First-principles data

rock-salt lead sulfide, Si-for-Pb substitution
functional: DD-RSH-CAM
remark: this method missed its lab check
most positive stable charge: 2 e
minimum stable charge q_min: 0.00 e

aqueous cleavage of the Si-O bond of Si(OH)3-OAs(OH)2 (a cluster model of arsenic-doped oxide) by HF with H3PO4, with 3 extra water molecules treated explicitly, 1 mol L⁻¹ preassembled etchant, via an associative pathway
functional: r2SCAN-D4/SMD//B3LYP-D4
remark: this method missed its lab check
Gibbs free energy of the product complex relative to the separated reactants at 25 °C: -13.8 kJ mol⁻¹

F-terminated Si(100)-(2×1), one F per dimer atom, etch step F(g) → F (on its neighbour Si), with the surface's Si-Si parted (the first reaction of F• near the C-Si back bond of (*Si)CF3; once the site has reacted with 2 F2; C in place of the reacting Si atom), 1.18 nm^2 surface supercell
functional: rev-vdW-DF2//r2SCAN+rVV10
remark: not checked against measurements
reaction energy referenced to the separated reactants: -3.64 eV

non-crystalline In–Ga–Zn oxide with [In]:[Ga]:[Zn] = 1:3:6, Ga atom (bonded to 4 O; 3.63 Å from the defect) at an O vacancy (charge +2; the missing O was bonded to 2 Ga and 2 Zn; nearest metals Zn at 2.1 Å, Ga at 2.5 Å, Zn at 2.5 Å, Ga at 3.3 Å and Ga at 3.3 Å)
functional: LAK on r2SCAN geometries
remark: such values missed their lab check; a learned potential made the glass; includes a lasting rearrangement of the glass
C_Q(⁷¹Ga): -17.8 MHz